DFT results

## Ca and Hf co-doped wurtzite Al$_{0.67}$Sc$_{0.33}$N (8.33% and 8.33% of cation sites, respectively), fully relaxed, single Al$_{24}$Sc$_{16}$Hf$_{4}$Ca$_{4}$N$_{48}$ SQS, single domain
PBEsol results
remark: the same calculation in r2SCAN+rVV10 missed its lab check; functionals disagree widely
piezoelectric constant d33,f of a clamped film (along c): 31.91 pm/V